{"formula": "Cu2GeTe3", "sg": "Cm", "case": "Pt substituting for Cu, 1 in 10", "xc": "SevenNet-0 (machine-learned potential)", "ΔE_sub [eV]": -0.40}
{"formula": "Ru2CoAl2", "sg": "I4/mmm", "case": "(001) surface, 14.0 Å film", "xc": "DFT-HSE06", "work function [eV]": 3.38}
{"formula": "YNb2O6 (010) surface", "sg": "C2/m", "case": "7.6 Å thick film", "xc": "SevenNet-0 (machine-learned potential)", "surface energy σ [J/m^2]": 0.60}
{"formula": "dititanium carbide (Ti2C)", "sg": "Pnma", "case": "(100) facet, 9.9 Å thick film", "xc": "r2SCAN+D3(BJ)-ATM", "work function [eV]": 2.56}
{"formula": "Ga6P5As (10-10) surface", "sg": "P31m", "case": "5.8 Å thick film", "xc": "DFT-HSE06", "⟨dNN⟩ [Å]": 2.338, "slab thickness between the outermost nuclei [Å]": 4.236, "closest atom–atom distance [Å]": 2.301}
{"formula": "LaAuGe2", "sg": "P2_1/m", "xc": "DFT-r2SCAN", "lattice parameter along the a axis [Å]": 4.525, "unit-cell edge length b [Å]": 4.411, "length of lattice vector c [Å]": 9.211, "D_calc [g/cc]": 8.990, "⟨dNN⟩ [Å]": 2.702, "mean nearest-neighbour (NN) distance of gold for a coordination number of 5 [Å]": 2.605}
{"formula": "Mg4Rh5Zn", "sg": "P4/mmm", "xc": "PET-OMAD-S (machine-learned potential)", "E_f [eV atom⁻¹]": -0.39}
{"formula": "WNiIrCo", "sg": "Ama2", "xc": "DFT-PBEsol", "net magnetic moment μ [μB per atom]": 0.09}
{"formula": "cesium tetrachloroaluminate (CsAlCl4)", "sg": "Pnma", "case": "Te on the Cl site (Te(Cl)) (site 1 of 3), 1/32 substitution", "xc": "DFT-PBEsol", "ΔE_sub [eV]": 3.41}
{"formula": "Pt2ZnAu", "sg": "C2/c", "xc": "DFT-PBEsol", "bulk modulus [GPa]": 210}
{"formula": "BaRh6Ge4", "sg": "P-6m2", "case": "neutral missing Ge atom (V(Ge)) (10-fold site), supercell of 33 atoms", "xc": "r2SCAN+D3(BJ)-ATM", "mean density of states in a window of roughly ±0.4 eV centred on EF [states/eV per atom]": 0.515}
{"formula": "Y2GaSi2", "case": "(100)-cut slab, ~8 Å thick, indexed on the ordered crystal's axes, outermost Y replaced by La", "xc": "DFT-HSE06", "mean density of states in a window of roughly ±0.2 eV centred on EF [states/eV per atom]": 0.479}
{"formula": "orthorhombic perovskite NaCoF3 (001) surface", "case": "10.7 Å thick film", "xc": "DFT-HSE06", "remark": "not the ground state", "surface energy σ [J/m^2]": 0.52}
{"formula": "SnC3Si12", "sg": "Fmm2", "xc": "DFT-PBEsol", "remark": "doubtful: the cell and its end members may not have kept one structure", "formation energy referenced to the P-4m2 phases of CSi3 and SnSi3 [meV per atom]": 87.25}
{"formula": "Ni5Ga4Al", "sg": "P4/mmm", "xc": "SevenNet-0 (machine-learned potential)", "remark": "doubtful: it relaxed to a cell whose proportions differ from the given one's by over 8%", "cell volume per atom [A^3/atom]": 12.4}
{"formula": "Y4HfN5 (110) surface", "sg": "I4/m", "case": "5.3 Å thick film", "xc": "DFT-HSE06", "remark": "doubtful: it includes the strain energy of another functional's geometry", "surface energy σ [J/m^2]": 1.84}
{"formula": "WMo2Se2Te4", "sg": "P-6m2", "case": "neutral interstitial H (H(i)), supercell of 36 atoms", "xc": "rVV10", "calculated width of the largest electronic gap close to EF [eV]": 0.488, "calculated energy gap between occupied and unoccupied states [eV]": 0.000}
{"formula": "V3Co", "sg": "Pm-3n", "case": "Pb substituting for V, 1 in 24", "xc": "DFT (LDA)", "mean density of states in a window of roughly ±0.4 eV centred on EF [states/eV per atom]": 1.071}
{"formula": "ZrSnSe4", "sg": "C2/m", "case": "sheet, 2 layers", "xc": "WC", "mean density of states in a window of roughly ±0.2 eV centred on EF [states/eV per atom]": 0.265}
{"formula": "silver aluminum selenide (AgAlSe2)", "sg": "R-3m", "case": "(11-20) facet, 7.4 Å thick film", "xc": "SCAN", "valence band maximum below the vacuum level [eV]": 6.16}
{"formula": "Tl3BS3", "sg": "P2_1/m", "case": "Br on the S site (Br(S)) (site 2 of 2), 1/12 substitution", "xc": "rVV10", "remark": "doubtful", "ΔE_sub [eV]": 0.54}
{"formula": "Fe3Ni", "sg": "I4/mmm", "case": "Cu substituting for Fe (site 1 of 2), 1 in 27", "xc": "DFT-r2SCAN", "mean density of states in a window of roughly ±0.4 eV centred on EF [states/eV per atom]": 0.656, "spin polarization near the Fermi level [%]": -59.46, "cell spin magnetic moment [μB]": 79.65, "maximum spin magnetic moment on a single atom [μB]": 3.027}
{"formula": "pyrochlore iridate Y2Ir2O7", "xc": "DFT-r2SCAN", "E_f [eV atom⁻¹]": -2.30}
{"formula": "Sr3Ca5", "sg": "R-3m", "case": "neutral missing Sr atom (V(Sr)) (next to 3 Ca and 9 Sr), 32-atom host supercell, Ca-rich regime", "xc": "DFT-HSE06", "remark": "doubtful: it includes the strain energy of another functional's geometry", "energy of formation [eV]": 1.05}